Simulation summary

1T-HfSe2 in P-3m1, sheet, 1 layer by LDA → valence band maximum below the vacuum level 5.68 eV
alpha-GeTe (11-20), film thickness 10.4 Å by HSE06@PBE → valence band maximum below the vacuum level 4.93 eV
CdPb2Br6, atomically thin sheet by SCAN → valence band maximum below the vacuum level 7.25 eV
lonsdaleite Ge (10-10), slab thickness 6.9 Å, H-passivated by PBEsol → valence band maximum below the vacuum level 4.44 eV
W2MoS6 in Cm, sheet, 3 layers by LDA (remark: doubtful) → valence band maximum below the vacuum level 5.46 eV
MnS2 in P-1, no. 2, atomically thin sheet, 2L by PBE+D3(BJ) → valence band maximum below the vacuum level 5.62 eV
In2PBr (100) in Pmn2_1, no. 31, film thickness 6.2 Å by RPBE → valence band maximum below the vacuum level 4.54 eV
wurtzite MgSe (10-10) in P6_3mc, no. 186, film thickness 18.3 Å by PBEsol → valence band maximum below the vacuum level 6.23 eV
GeSb2Te4 in R3m, sheet, 1 layer by LDA (remark: doubtful) → valence band maximum below the vacuum level 5.35 eV
Ge4S3Se5 (100) in C2, no. 5, film thickness 5.1 Å by PBE → valence band maximum below the vacuum level 5.69 eV
ScInN2 (110) in P4/mmm, no. 123, film thickness 9.1 Å by r²SCAN+rVV10 → valence band maximum below the vacuum level 3.91 eV
Ga3Al2P4As in Cm, (010) surface, 5.8 Å film by PBE → valence band maximum below the vacuum level 5.34 eV
CsBiF6 in R-3, (11-20) surface, 12.0 Å film by HSE06@PBE → valence band maximum below the vacuum level 11.45 eV
Li2ClF in P4/mmm, (110) surface, 7.2 Å film by PBE (remark: doubtful: the cells may differ in a second way, such as a distortion that only some of them made, so their differences needn't come from the stated change) → valence band maximum below the vacuum level 7.33 eV
MgZn2S3 (010) in Cc, no. 9, film thickness 11.5 Å by LDA → valence band maximum below the vacuum level 6.22 eV
ZrPtS2Se2 in Pm, no. 6, atomically thin sheet, layer number N = 1 by PBE0@PBE (remark: doubtful) → valence band maximum below the vacuum level 6.14 eV
MgSn2Br6 (10-10) in P-31m, no. 162, film thickness 18.5 Å by PBEsol → valence band maximum below the vacuum level 5.85 eV
CaMg2Bi2 (11-20) in P-3m1, no. 164, film thickness 9.5 Å by r2SCAN → valence band maximum below the vacuum level 4.26 eV
Bi2S3, atomically thin sheet by r2SCAN → valence band maximum below the vacuum level 6.70 eV
B3 AlAs (110), film thickness 10.0 Å by PBEsol → valence band maximum below the vacuum level 5.35 eV; vs experimental value: AlAs (F-43m): ionisation energy 6 eV
ZrTiO4 (100) in I-4m2, no. 119, film thickness 7.7 Å by PBEsol → valence band maximum below the vacuum level 6.85 eV
InAlO3 in R3m, (11-20) surface, 6.6 Å film by HSEsol → valence band maximum below the vacuum level 7.57 eV
Al2TeSe, atomically thin sheet by LDA (remark: doubtful) → valence band maximum below the vacuum level 5.20 eV
Ta2O5 (010) in Cmmm, no. 65, film thickness 19.7 Å by PBEsol → valence band maximum below the vacuum level 5.67 eV
BiSbTe3 in P2/m, no. 10, atomically thin sheet, 2L by HSE06@PBE → valence band maximum below the vacuum level 4.84 eV
PbSnSTe (11-20) in R3m, no. 160, film thickness 6.6 Å by LDA → valence band maximum below the vacuum level 4.53 eV
TiSn2S6 in C2/m, no. 12, atomically thin sheet, 2L by LDA → valence band maximum below the vacuum level 6.53 eV
zinc-blende InSb in F-43m, (110) surface, 9.3 Å film by LDA → valence band maximum below the vacuum level 4.64 eV; vs experimental value: ionisation energy 4.77 eV (single crystal, (110) face, photoelectric threshold)
WMo2S6 in Cm, no. 8, atomically thin sheet, 2L by PBE+D3(BJ) (remark: doubtful) → valence band maximum below the vacuum level 5.41 eV
GeCrTe3, sheet by PBE → valence band maximum below the vacuum level 4.87 eV
Ge3Si (100) in C2/m, no. 12, slab thickness 13.0 Å, H-passivated by vdW-DF → valence band maximum below the vacuum level 4.64 eV
AuInTe2 (11-20) in P3m1, no. 156, film thickness 6.9 Å by LDA → valence band maximum below the vacuum level 5.15 eV